DFT results

Calculations on dissolved Mo in TiN (Fm-3m) (rich limits set by the pure elements or spontaneous vacancies, ignoring other compounds) with optB86b-vdW on r2SCAN geometries (remark: the same calculation in r2SCAN missed its lab check) yield an activation energy for Ti-vacancy-mediated diffusion at equilibrium under Ti-rich conditions, referenced to the most stable site of 6.65 eV and an equilibrium activation energy Q for diffusion via Ti vacancies in the N-rich limit, measured from its lowest-energy site of 4.13 eV.